{"compound": "C5H5CuN6O", "space_group": "P21/c, no. 14", "method": "r²SCAN+rVV10", "electron mass (along a) [m_e]": 1.1, "electron mass (along b) [m_e]": 8.0}
{"compound": "Ag3VS4", "space_group": "Pmn21", "method": "r2SCAN", "electron mass (along c) [m_e]": 1.3, "electron mass (along b) [m_e]": 2.8, "electron mass (along a) [m_e]": 5.0}
{"compound": "Cs3Rb2KF6", "space_group": "C2/m, no. 12", "method": "r2SCAN", "electron mass (at 2° from the normal to the ab plane) [m_e]": 0.48, "electron mass (across that direction) [m_e]": 0.44}
{"compound": "Cu2MgO4", "space_group": "I41/a, no. 88", "method": "r2SCAN", "electron mass (in the ab plane) [m_e]": 1.5, "electron mass (along c) [m_e]": 4.2}